DFT results

α-cristobalite SiO2(101) with 4.9 single silanols per nm², band of the bend of OH bonded to Si (mixed with the Si-O stretch of OH bonded to Si; motion of the slab's own bonds; 2 modes per cell) at the reacting site before the step O-HfI3* + H → O-HfI2* + HI (earlier: HfI4 binds at O-H and loses I as HI), 1.6 nm² cell | rev-vdW-DF2 (remark: such values missed their lab check in r2SCAN+rVV10; less sure, as it couples to atoms that were held) | harmonic freq. (intensity-weighted avg.): 852 cm⁻¹
monoclinic HfO$_{2}$, La–Li complex (La$_{\mathrm{Hf}}$–Li$_{\mathrm{i}}$), charge +2, spin 1, about C1 symmetry, nucleus: Li with 5 O at 1.80 to 2.26 Å and 3 Hf at 2.51 to 2.78 Å, part of the defect, 2.03 Å from the atom with the most spin | hybrid DFT (HSE06) | ⁷Li Fermi contact coupling A$_{iso}$: -2.30 MHz | dipolar HFCC A$_{dip}$ of ⁷Li (A∥ = A$_{iso}$ + 2A_dip): -0.81 MHz | C$_{Q}$(⁷Li): 0.20 MHz | EFG asymmetry (V$_{xx}$ − V$_{yy}$)/V$_{zz}$: 0.55 | integrated spin magnetization in the atom's Voronoi volume: -0.008 electrons | net s-electron spin within the atom's projector augmented-wave sphere: -0.001 electrons